DFT results

At the r2SCAN+D4 level, a (001)-oriented surface of low cristobalite (silicon(IV) oxide) (10.7 Å slab) shows an electron affinity χ of 4.24 eV. When SiO2 (amorphous) is measured, the electron affinity is 0.9 eV (300 K, approximate).
According to PBEsol, a (001)-oriented GeSiO4 surface (space group C2) (6.3 Å slab) has an electron affinity χ of 5.08 eV.